Compound  Symmetry  Case  Functional  Remark  Result
Zr7TiN8  P4/mmm  neutral H interstitial, 32-atom cell  DFT-r2SCAN  -  mean density of states in a window of roughly ±0.4 eV centred on EF 0.326 states/eV per atom
tetragonal Co2VGe2  I4/mmm, No. 139  -  DFT-HSE06  doubtful: the cells may be in different spin or electronic states, so their differences needn't come from the stated change  volume 13.9 Å³ per atom
cubic NbNiSn  F-43m, No. 216  (110) face, 8.4 Å film  mBEEF  doubtful: it includes the strain energy of another functional's geometry  E_surf 1.51 J/m^2
monoclinic Ni2AgSn4  C2/m, No. 12  -  SOGGA11  -  mean density of states in a window of roughly ±0.4 eV centred on EF 0.365 states/eV per atom
tetragonal ZrCuSi2  P4/nmm, No. 129  neutral vacant zirconium site, 32-atom cell, from the pure elements  SevenNet-l3i5 (machine-learned potential)  -  E_form 4.01 eV
monoclinic Ge5Si7  Pm, No. 6  neutral vacant silicon site (site 3 of 7), 24-atom cell, Si-rich  PET-OMat-S (machine-learned potential)  -  E_form 2.36 eV
rhombohedral MgCu2Se2  R-3m, No. 166  (11-20) face, 11.7 Å film  rev-vdW-DF2  doubtful: it includes the strain energy of another functional's geometry  E_surf 0.60 J/m^2
MgLa4Cu  P4/mmm  -  DFT-r2SCAN  -  unit cell dimension a 3.782 angstrom; c 12.98 angstrom; mass per unit volume 5.754 g/cm^3; avg. NN distance rNN 3.297 angstrom; shortest interatomic distance d_min 3.161 angstrom
orthorhombic Y2Cu4SnGe3  C222, No. 21  zinc atom occupying a copper lattice site (site 3 of 3), 1 in 12  DFT-PBEsol  -  ΔE_sub 0.38 eV
monoclinic Y6C2PS3  C2/m, No. 12  -  DFT-r2SCAN  -  mean density of states in a window of roughly ±0.4 eV centred on EF 0.167 states/eV per atom
rhombohedral Hf2Te3  R-3, No. 148  selenium atom occupying a tellurium lattice site, 1 in 18  DFT-r2SCAN  -  unit cell dimension a 6.982 angstrom; c 19.76 angstrom; avg. dopant–NN distance (4 neighbors) 2.730 angstrom; volume change per atom -0.997 %
CdBr2  R-3m  sheet, 2 layers  rVV10  -  average electron effective mass 0.29 m_e
IrRh4  I4/m  (110) surface, 8.5 Å film  r²SCAN+D3(BJ)-ATM  -  E_surf 3.07 J/m^2
CaCuZnAl  R3m  (11-20) surface, 8.5 Å film  DFT-r2SCAN  -  workfunction 4.03 eV
tetragonal BaTiO3  P4mm  Sc substituting for Ti, 1 in 8  r²SCAN+D3(BJ)  -  ΔE_sub 1.39 eV
hexagonal Nb4AlGeC2  P-6m2, No. 187  (11-20) face, 7.9 Å film  DFT-r2SCAN  -  mean density of states in a window of roughly ±0.2 eV centred on EF 0.571 states/eV per atom
trigonal SrMgAl4  P-3m1, No. 164  silver atom occupying a magnesium lattice site, 1 in 9  PET-OMat-S (machine-learned potential)  -  ΔE_sub 0.32 eV
trigonal Ba3Mn2WO9  P-3m1, No. 164  platinum atom occupying a manganese lattice site, 1 in 4  r²SCAN+rVV10  -  ΔE_sub 4.62 eV
tetragonal VNi2Al  P4/mmm, No. 123  copper atom occupying a nickel lattice site, 1 in 16  DFT-PBEsol  -  mean density of states in a window of roughly ±0.4 eV centred on EF 0.890 states/eV per atom
rhombohedral Ba3NiO4  R-3c, No. 167  -  DFT-r2SCAN  -  maximum spin magnetic moment on a single atom 1.304 μB
cubic MgIr2In  Fm-3m, No. 225  (110) face, 8.9 Å film  HISS  doubtful: it includes the strain energy of another functional's geometry  E_surf 2.03 J/m^2
cubic VMnFeAl  F-43m, No. 216  -  vdW-DF2  doubtful  calculated band-gap energy 0.00 eV
orthorhombic Cs2AgCl  Cmcm, No. 63  -  MACE-MPA-0 (machine-learned potential)  -  compression modulus 7 GPa
CuInTe2  I-42d  W substituting for In, 1 in 8  r²SCAN+rVV10  -  total spin magnetic moment of the cell 1 μB; maximum spin magnetic moment on a single atom 0.738 μB
triclinic Ta2Sn3Se10  P-1, No. 2  neutral selenium-on-tin antisite defect (site 2 of 2), 30-atom cell, from the pure elements  vdW-DF-cx  doubtful: it includes the strain energy of another functional's geometry  E_form 1.61 eV
KMnO4  -  (001)-oriented film, about 11 Å thick, with S for the outermost O  HISS  -  conduction band minimum below the vacuum level 5.49 eV
CsAg2Br3  Cmcm  S substituting for Br (4-fold site), 1 in 12  DFT-PBEsol  -  total spin magnetic moment of the cell 0.981 μB; maximum spin magnetic moment on a single atom 0.221 μB
monoclinic SnGe4S4Se  Cm, No. 8  neutral vacant sulfur site (site 4 of 4), 30-atom cell, from the pure elements  PET-OMat-S (machine-learned potential)  doubtful: it includes the strain energy of another functional's geometry  E_form 1.80 eV
monoclinic K2PbZrSe4  P2/m, No. 10  chlorine atom occupying a selenium lattice site (6-fold site), 1 in 16  DFT-r2SCAN  -  unit cell dimension a 7.463 angstrom; cell length b 4.167 angstrom; c 7.849 angstrom; avg. dopant–NN distance (6 neighbors) 3.177 angstrom; volume change per atom 0.324 %
tetragonal Ti2MoCu  P4/mmm, No. 123  -  PET-MAD-S 1.6 (machine-learned potential)  -  elastic constant C44 56.70 GPa; polycrystalline Poisson's ratio ν (Hill average) 0.315; longitudinal sound speed in the polycrystalline material 5.523 km/s; vt (polycrystal) 2.871 km/s; elastic Debye temperature θD 387.6 K
VWMo2Si8  Cmm2  -  DFT-PBEsol  -  compression modulus 214 GPa
rhombohedral CrZrCN  R3m, No. 160  -  DFT-PBEsol  not the ground state  mean density of states in a window of roughly ±0.4 eV centred on EF 0.562 states/eV per atom; spin polarization near the Fermi level 49.44 %; maximum spin magnetic moment on a single atom 1.962 μB